Within HSE12s, the (100) surface plane of CaPt2GaSi (space group P4/nmm) (d_slab = 4.1 Å) is found to have a calculated band gap of 0.00 eV.